Calculated properties

| Crystal | Space group | Case | experiment | Functional | Remark | Result |
|---|---|---|---|---|---|---|
| amorphous In-Ga-Zn oxide (In:Ga:Zn = 1:1:4) | - | Zn atom (neighbours O at 1.86, 1.96 and 2.13 Å; H at 1.67 Å; nearest metal Ga at 2.68 Å; 1.67 Å from the defect) at interstitial H (charge 0; as H on metal; nearest metals Zn at 1.7 Å, Zn at 1.7 Å, Zn at 3.3 Å, Ga at 3.4 Å and In at 3.5 Å) | - | r2SCAN | a learned potential made the glass; the structure isn't a minimum in HSE06; this form is never the stable one in HSE06 | Ns↑ − Ns↓ in the atom's PAW sphere -0.001 electrons; p spin population ρp inside the atom's PAW sphere 0.023 electrons; l = 2 spin population in the atom's PAW augmentation sphere 0.042 electrons |
| two-Si-backed N dangling-bond trap near the Si₃N₄-on-Si(001) interface | - | 1.6 Å into the amorphous Si3N4 from interface 2, total charge 0, reaction: N-H → bare N + H in a nearby bond | - | r2SCAN | one path at one site in one model; not checked against measurements | forward energy barrier 2.99 eV; reverse reaction barrier 0.94 eV; energy difference between final and initial states, E_f − Ei 2.06 eV |
| gas-phase reaction ZrI4 + HF → ZrFI3 + HI | - | - | - | PBE0-D3(BJ) | not checked against measurements; the barrier from the reactants' complex may be much higher | ΔH^‡ at 298 K for one step, referenced to isolated reactants 5.4 kJ mol⁻¹; entropic term ΔS‡ of the one-step barrier at 298 K and 1 bar, measured from separated reactants -125 J/(mol K) |
| CH₃Cl adsorbed on the Al/Ir-terminated IrAl(110) surface | - | - | - | rev-vdW-DF2 | - | ΔZPE of adsorption 0.03 eV; net atoms-in-molecules (AIM) charge of the adsorbate 0.05 e; adsorbate-induced work function change, one adsorbate per 1.02 nm² -0.81 eV; largest harmonic frequency of the adsorbed species 3084 cm⁻¹ |
| gas-phase dissociation AlMe(NH3) → Al(NH3) + CH3 | - | - | - | PBE0-D3(BJ)//ωB97X-D3(BJ) | not checked against measurements; a structure keeps a stray imaginary mode | BDE at 0 K 2.83 eV |
| a-SiO₂ slab with 4.1 surface OH per nm² | - | bis(ethylcyclopentadienyl)ruthenium adsorbed on a full inhibitor layer of benzotriazole (bound by benzotriazole + OH* → C6H4N3* + H2O; 2.1 per nm²), less one molecule per cell,, surface cell area 1.45 nm² | - | transition-state theory on rev-vdW-DF2//r2SCAN+rVV10 | not checked against measurements; a better pose may have been missed; one patch of a glass that a learned potential made; the reference layer relaxed to a lower form; the slab has a lower form; with estimated vibrations | Arrhenius parameter Ea of molecular desorption at 250 °C 0.69 eV; decadic logarithm of the molecular desorption rate constant in s⁻¹ at 150 °C 10.0; decadic logarithm of the molecular desorption rate constant in s⁻¹ at 250 °C 11.6; decadic logarithm of the molecular desorption rate constant in s⁻¹ at 350 °C 12.7 |
| SiMe3Cl adsorbed on bare monoclinic WO3(001) | - | coverage 0.92 per nm², intact | - | RPBE-D3//r2SCAN+rVV10 | not checked against measurements | electronic adsorption energy ΔE_ads, exothermic negative -0.66 eV |
| gaseous BCl3 | - | name: boron trichloride | - | r2SCAN-D4//ωB97X-D3(BJ) | this method's mean absolute error is over its lab check's limit | vertical ionization energy 11.04 eV |
| elementary step cyclo[CCH₂CH₂CHCH(O)CH₂CH₂CH]* + O* -> cyclo[CCCH₂CH₂CH(O)CHCH₂CH₂]* + OH* on the Ir(211) surface | - | - | - | harmonic transition-state theory on rev-vdW-DF2 | this method missed its lab check on barriers | log10(kf/s⁻¹) at 200 °C, per site at unit coverages -3.1; log10(kf/s⁻¹) at 300 °C, per site at unit coverages -0.3; log10(kf/s⁻¹) at 400 °C, per site at unit coverages 1.7; log10 of the reverse reaction rate per site in s⁻¹ at unit coverages and 300 °C -2.9 |
| reaction CH* → C* + H* on Al/Sc-terminated Al3Sc(111) precovered with 13.8 Al per nm² | - | supercell area of 1.16 nm² | - | optB88-vdW//rev-vdW-DF2 | the same calculation in rev-vdW-DF2 missed its lab check on clean surfaces' barriers | transition-state energy relative to the adsorbed reactant 1.54 eV; activation barrier for the back reaction starting from separately adsorbed products 0.86 eV; ΔEa,app (covered − clean), with gas-phase reference states -0.56 eV |
| aqueous cleavage of the Ge-Ge bond of Ge(GeH3)(OH)2-GeH3 (a cluster model of germanium) by two HF | - | 1 M pre-complexed etchant, +3 explicit H2O, associative route | - | B3LYP-D4/C-PCM | this method missed its lab check; a lower path may exist; ωB97M-V's barriers for Ge and SiGe are far above those from measured etch rates | free-energy increase ΔG at 25 °C between the two states identified by ωB97M-V as setting the barrier 154.8 kJ mol⁻¹ |
| monoclinic HfO₂ | #14 | lanthanum–vacancy defect pair (La_{Hf}–Va_{O}), charge -2, spin 1/2, on the O site with 3 Hf at a mean 2.08 Å, about C1 symmetry, nucleus: O with 3 Hf at 2.05 to 2.10 Å, 3.7 Å from the atom with the most spin | - | DD-PBE0 on HSE06 geometries | - | ¹⁷O A_iso -20.7 MHz; oxygen-17 anisotropic hyperfine constant b, defined by A∥ = a + 2b -3.95 MHz; quadrupolar coupling constant χ of oxygen-17 1.01 MHz; ∫(ρ↑ − ρ↓) dV over the atom's Voronoi cell 0.057 electrons |
| amorphous Si3N4 with 4.3 NH2 and 4.3 NH per nm² | - | HfCl4 adsorbed on a full inhibitor layer of hexafluoroacetylacetone (enol) (bound by Hhfac + NH2* → C5HO2F6* + NH3; 1.7 per nm²), less one molecule per cell,, 1.16 nm² cell | - | HSE06-D3(BJ)//r2SCAN+rVV10 | not checked against measurements; one patch of a glass that a learned potential made; the slab has a lower form | adsorption energy of the intact molecule, negative when bound -2.07 eV |
| dissociative (e,2e) reaction of gas-phase GaCl₂(AsH₃) leading to neutral GaCl(AsH₃) and the Cl⁺ ion | - | - | - | PBE0-D3(BJ)//ωB97X-D3(BJ) | not checked against measurements | thermochemical onset at 0 K 15.33 eV |
| amorphous InGaO_x (In/Ga = 3/1) | - | O atom (bonded to 3 In and 1 Ga; 2.88 Å from the defect) at interstitial H (charge +1; as a hydroxyl; nearest metals In at 2.4 Å, Ga at 2.7 Å, In at 2.7 Å, In at 2.8 Å and In at 2.9 Å) | - | HSE06 on r2SCAN geometries | such values missed their lab check; a learned potential made the glass | NQCC C_Q for ¹⁷O 1.57 MHz |
| hexagonal SrAlGe | #187 | relaxed using the r2SCAN functional | - | HSE06 + Boltzmann transport with a constant mean free path | not checked against measurements; the lattice has imaginary phonons at 295 K in one or more functionals | transverse orbital magnetoresistance ratio averaged over three axes for field times mean free path of 100 T nm 0.48 %; transverse orbital magnetoresistance ratio averaged over three axes for field times mean free path of 1000 T nm 23 %; orbital LMR at B × MFP = 100 T nm (mean of three axes) 0.24 %; orbital LMR at B × MFP = 1000 T nm (mean of three axes) 12 % |
| gas-phase reaction Ni(EtCp)2 → Ni(EtCp)(CH3) + cyclo[C(CH2)CHCHCHCH] | - | - | - | RPBE//PBE0-D3(BJ) | the same calculation in ωB97M-V missed its lab check on main-group barriers; a bond opens before this saddle, over an unknown barrier | activation enthalpy at 298 K (one step) 232.9 kJ mol⁻¹ |
| amorphous In-Ga-Zn oxide (In:Ga:Zn = 1:3:2) | - | O atom (bonded to 1 In, 1 Ga and 2 Zn at 1.87 to 2.21 Å), defect-free, quenched sample 4 | - | HSE06 on r2SCAN geometries | such values missed their lab check; a learned potential made the glass | NQCC C_Q for ¹⁷O 2.73 MHz |
| surface dissociation step CH₃C(CH)O* + * → CH₃CCH* + O* on Ni/Si-terminated NiSi(111) | - | - | - | r2SCAN+rVV10//rev-vdW-DF2 | not checked against measurements | reaction energy E_rxn, non-interacting separate adsorbates -0.90 eV |
| cementite-type Pd₃Si | - | - | formation enthalpy -253 kJ/mol (298 K) | rev-vdW-DF2 | counts from a falsely ferromagnetic state of an element | E_form -0.58 eV/atom |
| zinc-blende SiGe | #216 | boron–hydrogen defect pair (B_{Ge}–Hᵢ), an ordered alloy, charge -1, spin 1/2, about C3v symmetry, nucleus: Si with 1 H at 1.75 Å and 3 Ge at 2.37 Å, with the most spin | - | r2SCAN on HSE06 geometries | this charge is never the stable one; probably depends on the cell's size; the isotropic part lacks core polarization | A_iso(²⁹Si) -173 MHz; A_dip(²⁹Si) (A∥ = A_iso + 2A_dip) -30.0 MHz |
| reaction SiH* → H* + Si* on Si-terminated Mo₃Si(110) | - | - | - | optB88-vdW//rev-vdW-DF2 | the same calculation in rev-vdW-DF2 missed its lab check | transition-state energy relative to the adsorbed reactant 0.35 eV |
| InGaZnO₄ (amorphous, low density, 5.53 g/cm³) | - | O atom (bonded to 4 In; 2.91 Å from the defect) at an O vacancy (charge +2; the missing O was bonded to 2 In and 2 Zn; nearest metals In at 2.0 Å, Zn at 2.5 Å, In at 2.6 Å, Zn at 3.1 Å and Zn at 3.3 Å) | - | r2SCAN | such values missed their lab check; a learned potential made the glass; includes a lasting rearrangement of the glass | NQCC C_Q for ¹⁷O 2.75 MHz; quadrupolar asymmetry parameter ηQ 0.63 |
| gas-phase ion-pair dissociation e⁻ + ClO₂F → ClO₂⁺ + F⁻ + e⁻ | - | - | - | CCSD(T)//ωB97X-D3(BJ) | not checked against measurements | thermochemical onset at 0 K 9.10 eV |
| NF₃ adsorbed on clean Si(100)-(2×2), primitive cell, buckled dimers | - | 0.85 intact molecules per nm² | - | HSE06-D3//r2SCAN+rVV10 | the same calculation in r2SCAN+rVV10 missed its lab check; at best metastable, as a reacted form is lower in r2SCAN+rVV10 | electronic adsorption energy ΔE_ads, exothermic negative -0.19 eV |
| interfacial S in the Rh(111)/Ta-TaN(0001) coincidence interface (Ta-terminated TaN, WC structure type) | - | Γ = 1/1.00 atoms/nm², 16:13 interface supercell, twisted by 13.9°, TaN lattice strained 1.5% and 1.5% | - | PBEsol | the same calculation in r2SCAN missed its lab check; an idealized interface, with no sites tried inside the TaN; the conductor would break within itself first | effect of solute on work of separation, per solute atom, Rice-Wang (positive = cohesion-enhancing, negative = embrittling), Rh-side fracture surface carrying the solute -2.71 eV |
| bare CoSi₂(111) slab whose topmost trilayer is Si–Co–Si | - | N atom (bonded to O and Co, and to Si and Co of the surface) of intact adsorbed Co(CO)3(NO), at a coverage of 0.91/nm² | - | RPBE ΔSCF on r2SCAN+rVV10 geometries | not checked against measurements; at best metastable, as a reacted form is lower | nitrogen 1s binding energy plus the work function of the adsorbate-free surface, relative to the 1s binding energy of nitrogen bonded to oxygen and cobalt in Co(CO)₃(NO) vapor -4.55 eV |
| gas-phase reaction Nb(NEtMe)5 → NbH(NEtMe)4 + MeN=CHMe | - | - | - | PBE0-D3(BJ) | not checked against measurements | enthalpy change of the reaction at 298 K 126.7 kJ mol⁻¹; entropy change of the reaction at 298 K and 1 bar 211 J/(mol K) |
| lone W adatom on the Ni-alloyed Mo(110) surface, with Ni in 25% of top-layer sites | - | - | - | r2SCAN+rVV10 | this method missed its lab check on metal adatoms; the program warned about an electronic state; the added element's arrangement is assumed | energy of adsorption from the free atom (negative for stable adsorption) -6.756 eV |
| reaction Ti(N(CH3)2)3(Cp)* + H* → Ti(N(CH3)2)2(Cp)* + HN(CH3)2* on Al-terminated γ-TiAl(110) | - | - | - | r2SCAN+rVV10//rev-vdW-DF2 | this method puts whole depositions too far uphill; the slab's lower magnetic state isn't used | reaction energy E_rxn, non-interacting separate adsorbates -1.32 eV |
| tetragonal BaAl₂Ge₂ | #139 | relaxed using the r2SCAN functional | - | LAK | - | average Fermi velocity 5.15 ×10⁵ m/s |
| Hf_Mo–V_S complex in free-standing monolayer 2H-MoS₂ | - | - | - | rev-vdW-DF2 | not checked against measurements | formation energy when neutral (from hcp Hf, bcc Mo and α-S) 2.50 eV |